Computed values

Compound & Space group & Functional & Remark & Highest zone-center phonon [cm⁻¹] \\
\hline
In2AgAuPd & P3m1 & r²SCAN & without LO-TO splitting & 171 \\